Calculated properties

According to r2SCAN+rVV10, α-Al2O3(0001) (initially bare) at a coverage of 7.3 HBr/nm² (1.37 nm² cell) (remark: a rebuilt layer, which a real surface needn't reach; from a provisional projection) has a mean ICOHP of the intact back bonds to O before the modification (surface Al bonded to 1 Br of the added atoms) of -6.94 eV and a mean ICOHP of the intact back bonds to O after the modification (surface Al bonded to 1 Br of the added atoms) of -5.75 eV.
According to r2SCAN+rVV10, reconstructed hydroxylated hexagonal La2O3(0001) (OH-terminated) with 0.8 OH/nm² replaced by Cl (1.20 nm² cell) (remark: from a provisional projection) has a mean ICOHP of the intact back bonds to O before the modification (surface La bonded to 1 Cl of the added atoms) of -3.16 eV and a mean ICOHP of the intact back bonds to O after the modification (surface La bonded to 1 Cl of the added atoms) of -3.27 eV.